First-principles data

Q: What does HSE06+SOC give for CB electrons in silver arsenide (AgAs$_{2}$) (P2$_{1}$/c)?
A: The thermopower S with 1e+18 carriers/cm³ at 900 K is -579 μV K⁻¹, the thermopower S with 1e+19 carriers/cm³ at 900 K is -468 μV K⁻¹, the thermopower S with 1e+20 carriers/cm³ at 900 K is -278 μV K⁻¹ and the thermopower S with 1e+21 carriers/cm³ at 900 K is -113 μV K⁻¹.

Task: estimate the hybrid DFT (HSE06) result for CB electrons in silver bismuth oxide (Ag$_{4}$Bi$_{2}$O$_{5}$) (Pnna).
Answer: thermopower S with 1e+18 carriers/cm³ at 900 K -703 μV K⁻¹, thermopower S with 1e+19 carriers/cm³ at 900 K -505 μV K⁻¹, thermopower S with 1e+20 carriers/cm³ at 900 K -307 μV K⁻¹ and thermopower S with 1e+21 carriers/cm³ at 900 K -118 μV K⁻¹